formula	space group	system	method	remark	result
CaBaNH	P63mc	+1.2% axial strain in the [0001] direction	vdW-DF-cx	doubtful	directionally averaged hole effective mass (harmonic mean) 1.740 m₀
W2ZrHfSi2	Amm2	-	DFT (r2SCAN)	-	theoretical E_gap 0.00 eV
SnSc2ZnN4	Pm	-	HSEsol	-	theoretical smallest direct gap 1.990 eV
FeAuClBr3	P1	-	rev-vdW-DF2	-	highest spin moment of any atom 3.599 μB
SnNiFe2	P4/mmm	at the lattice parameters of Ir2NiSn	HISS	-	D(E) averaged from about 0.2 eV below to about 0.2 eV above EF 0.341 states/eV per atom; spin polarization around the Fermi energy -29.39 %; highest spin moment of any atom 3.290 μB
CsKOsO4	I-4	-	BLYP	-	C33 20.38 GPa; C44 3.12 GPa; Voigt-Reuss-Hill Poisson ratio ν_VRH 0.357; longitudinal sound velocity vl (polycrystalline) 2.376 km s⁻¹; polycrystalline transverse sound velocity 1.121 km s⁻¹; Debye temperature ΘD from the average sound velocity 124.4 K
iron diboride	P6/mmm	-	PET-OMat-S (machine-learned potential)	-	polycrystalline shear modulus in the Voigt-Reuss-Hill approximation 101.6 GPa; aggregate Young's modulus Y (VRH) 260.5 GPa; C11 563.7 GPa; C12 261.2 GPa; C13 93.83 GPa; C33 168.3 GPa
Al4CoFe3	P4/mmm	at 4 GPa	rMS-RPBEl	-	magnetic moment per atom 0.22 μ_B/atom